First-principles data

cadmium(II) selenide [F-43m], [100] tensile deformation with full transverse and shear relaxation; r2SCAN (remark: past the first instability in r2SCAN); distance between the Cd-Se neighbours that the load stretches most (at 42.5% tensile strain): 2.903 Å; distance between the Cd-Se neighbours that the load stretches most (at 45% tensile strain): 2.926 Å; distance between the Cd-Se neighbours that the load stretches most (at 47.5% tensile strain): 2.944 Å; distance between the Cd-Se neighbours that the load stretches most (at 50% tensile strain): 2.961 Å; distance between the Cd-Se neighbours that the load stretches most (at 52.5% tensile strain): 2.965 Å